* silicon (100)-(2×1) with a single fluorine on each dimer atom, etch step (*Si)SiF3 + Br(g) → *Si• + SiBrF3(g) (Br• breaking the last Si-Si back bond; once the site has reacted with 2 F2), 1.18 nm² surface cell: r2SCAN+rVV10 (remark: not checked against measurements; its electronic state is in doubt) desorption energy of the gaseous product 0.50 eV
* β-Si$_{3}$N$_{4}$(0001) functionalized with 6.0 NH$_{2}$ and 6.0 NH per square nanometer, reaction N-Ta(NH2)2(NMe2)2* + NH3 → N-Ta(NH2)3(NMe2)* + HNMe2 (co-reactant's ligand exchange; following N-H* + Ta(NMe2)5 → N-Ta(NMe2)4* + HNMe2 and then N-Ta(NMe2)4* + NH3 → N-Ta(NH2)(NMe2)3* + HNMe2 and then N-Ta(NH2)(NMe2)3* + NH3 → N-Ta(NH2)2(NMe2)2* + HNMe2; the grafted Ta is bonded to one NH of the surface), 1.50 nm² supercell: rev-vdW-DF2//r2SCAN+rVV10 (remark: not checked against measurements; includes a rearrangement after desorption) desorption energy of the gaseous product -0.16 eV
* a-SiO$_{2}$ slab with a trimethylsilyloxy surface density of 2.1/nm² and a surface OH density of 2.1/nm², etch step (*O)3Si(OH) + HF(g) + NH3(g) → (*O)2SiF(OH) + *OH + NH3(g) (HF breaking the Si-O back bond, with NH3 as the proton's relay), four-coordinate Si site, Si-O = 1.60/1.61/1.62/1.65 Å in the initial state, 1.61 Å bond dissociates, 1.45 nm² periodic cell: rev-vdW-DF2//r2SCAN+rVV10 (remark: not checked against measurements; a better way to the gas may need less; one patch of a glass that a learned potential made; one site of one small amorphous model) desorption energy of the gaseous product 0.60 eV